| Formula | System | Method | Remark | Result |
|---|---|---|---|---|
| an O vacancy in amorphous In-Ga-Zn oxide (In:Ga:Zn = 1:2:1) | 171-atom sample no. 1 | HISS | a learned potential made the glass; not checked against measurements | percolation barrier for migration, referenced to the deepest site, charge +2 1.48 eV |
| oxygen vacancy (V_O) in amorphous indium gallium zinc oxide with In:Ga:Zn = 2:1:1 | structure 6, 171 atoms per cell | HSE06 (relaxed in HSE06) | a learned potential made the glass; not checked against measurements | percolation barrier for migration, referenced to the deepest site, charge +2 1.14 eV |
| H interstitial in low-density amorphous InGaZnO4 (5.24 g/cm³) | structure 4, 168 atoms per cell | HISS | a learned potential made the glass; the activation energy is too high, to judge by measurements; the highest saddle's energy is only estimated | percolation barrier for migration, referenced to the deepest site, charge +1 1.49 eV |
| a-In-Ga-O (In:Ga = 1:1) containing an H_i defect | structure 1, 180 atoms per cell | DD-PBE0 | a learned potential made the glass; the activation energy is too high, to judge by measurements | percolation barrier for migration, referenced to the deepest site, charge +1 1.45 eV |
| oxygen vacancy in amorphous In–Ga–O (In:Ga = 1:2) | structure 6, 180 atoms per cell | DD-PBE0 | a learned potential made the glass; not checked against measurements; corrected for the glass's own relaxation | percolation barrier for migration, referenced to the deepest site, charge +2 1.67 eV |
| oxygen vacancy in amorphous Ga–Zn–O (Ga:Zn = 1:1) | structure 8, 162 atoms per cell | HISS | a learned potential made the glass; not checked against measurements | percolation barrier for migration, referenced to the deepest site, charge +2 2.58 eV |
| interstitial H in amorphous In-Ga-Zn oxide (In:Ga:Zn = 10:1:1) | 177-atom sample no. 3 | HSE | a learned potential made the glass; the activation energy is too high, to judge by measurements | percolation barrier for migration, referenced to the deepest site, charge +1 1.35 eV |
| a-In-Zn-O (In:Zn = 5:1) containing an H_i defect | structure 2, 174 atoms per cell | HISS | a learned potential made the glass; the activation energy is too high, to judge by measurements | percolation barrier for migration, referenced to the deepest site, charge +1 1.27 eV |
| an O vacancy in amorphous In-Zn oxide (In:Zn = 1:2) | 156-atom sample no. 6 | r²SCAN | a learned potential made the glass; not checked against measurements | percolation barrier for migration, referenced to the deepest site, charge +2 1.23 eV |
| oxygen vacancy (V_O) in amorphous indium gallium zinc oxide with In:Ga:Zn = 1:1:4 | structure 4, 156 atoms per cell | r²SCAN | a learned potential made the glass; not checked against measurements | percolation barrier for migration, referenced to the deepest site, charge +2 1.47 eV |
| an O vacancy in amorphous In-Zn oxide (In:Zn = 2:1) | 168-atom sample no. 2 | DD-PBE0 | a learned potential made the glass; not checked against measurements | percolation barrier for migration, referenced to the deepest site, charge +2 1.11 eV |
| an O vacancy in amorphous In2O3 | 180-atom sample no. 3 | HSE | a learned potential made the glass; not checked against measurements | percolation barrier for migration, referenced to the deepest site, charge +2 1.15 eV |
| an O vacancy in amorphous In-Ga-Zn oxide (In:Ga:Zn = 3:2:1) | 174-atom sample no. 7 | DD-PBE0 | a learned potential made the glass; not checked against measurements | percolation barrier for migration, referenced to the deepest site, charge +2 1.19 eV |
| interstitial H in amorphous In-Ga-Zn oxide (In:Ga:Zn = 2:2:1) | mean over samples | HISS | a learned potential made the glass; the activation energy is too high, to judge by measurements | percolation barrier for migration, referenced to the deepest site, charge +1 1.51 eV |
| interstitial H in amorphous In-Ga-Zn-O with an In:Ga:Zn atomic ratio of 2:3:1 | average over samples | DD-PBE0 | a learned potential made the glass; the activation energy is too high, to judge by measurements | percolation barrier for migration, referenced to the deepest site, charge +1 1.44 eV |
| oxygen vacancy (V_O) in amorphous indium gallium zinc oxide with In:Ga:Zn = 1:3:2 | structure 1, 168 atoms per cell | HISS | a learned potential made the glass; not checked against measurements; corrected for the glass's own relaxation | percolation barrier for migration, referenced to the deepest site, charge +2 1.90 eV |